Calculated properties

crystal  system  method  remark  ΔE$_{B}$(O 1s) relative to the O average in the defect-free film (mean of 8 sites) [eV]  O 1s BE shift vs. the defect-free film's O mean (lowest of 8 sites) [eV]  highest of 8 site-resolved oxygen 1s binding-energy shifts, with the oxygen mean in the defect-free film taken as zero [eV]  O 1s XPS BE shift variability between sites (1 SD, n = 8) [eV]
low-density amorphous InGaZnO$_{4}$ (5.53 g/cm³)  O atom (of those within 4 Å) whose 1s level changes most at an O vacancy holding two H (charge 0)  LAK ΔSCF on r²SCAN geometries  not checked against measurements; a learned potential made the glass; some sites aren't minima in HSE06; some sites include a lasting rearrangement of the glass  -0.35  -0.94  0.12  0.31